Calculated properties

* Nb$_{3}$N (100) surface (Pnma), 13.7 Å film: hybrid DFT (HSE06) DOS within ~0.2 eV of E$_{F}$ 0.369 states/eV per atom
* Co$_{2}$Rh$_{2}$Ru (P3m1), iron atom occupying a cobalt lattice site (next to 12 Co), 25% Fe: DFT-PBEsol DOS within ~0.4 eV of E$_{F}$ 1.339 states/eV per atom, DOS spin polarization near E$_{F}$ -6.99 %, total spin moment m$_{s}$ of the cell 7.057 μ_B, max. atomic spin moment m$_{s}$ 2.514 μ_B
* CaAs$_{2}$ (001) surface (Pnma), 5.2 Å film: r²SCAN+D3(BJ)+SOC (remark: doubtful: it includes the strain energy of another functional's geometry) γ$_{surf}$ 0.89 J/m^2
* AuAg12Sn6 (R-3): HISS DOS within ~0.4 eV of E$_{F}$ 0.239 states/eV per atom